First-principles data

Formula & Space group & Case & Method & Remark & Result \\
\hline
ZrN & Fm-3m & in hydrostatic tension & RPBE & past the first instability in r2SCAN & mean stress σm in hydrostatic tension at 20% mean normal strain 38.1 GPa \\
cubic SiC & F-43m, No. 216 & under negative hydrostatic pressure & GGA-PBEsol & - & mean stress σm in hydrostatic tension at 12% mean normal strain 37.5 GPa; mean stress σm in hydrostatic tension at 14% mean normal strain 38.6 GPa; mean stress σm in hydrostatic tension at 16% mean normal strain 38.9 GPa; mean stress σm in hydrostatic tension at 18% mean normal strain 38.5 GPa; mean stress σm in hydrostatic tension at 20% mean normal strain 37.7 GPa \\
cubic Ru & Fm-3m, No. 225 & under negative hydrostatic pressure & GGA-PBEsol & past the first instability in r2SCAN & mean stress σm in hydrostatic tension at 4% mean normal strain 30.1 GPa; mean stress σm in hydrostatic tension at 6% mean normal strain 38.9 GPa; mean stress σm in hydrostatic tension at 8% mean normal strain 44.7 GPa; mean stress σm in hydrostatic tension at 10% mean normal strain 48.2 GPa; mean stress σm in hydrostatic tension at 12% mean normal strain 49.9 GPa; mean stress σm in hydrostatic tension at 14% mean normal strain 50.3 GPa \\